Computed values

With DFT-HSE06, we obtain for IrPtNi2Al4 (I4mm) a mean density of states in a window of roughly ±0.2 eV centred on EF of 0.295 states/eV per atom. With DFT-HSE06, we obtain for GaAl3SbAs3 (P3m1) (+2.4% biaxial strain in the (0001) plane) a cell volume per atom of 25.4 Å3/atom.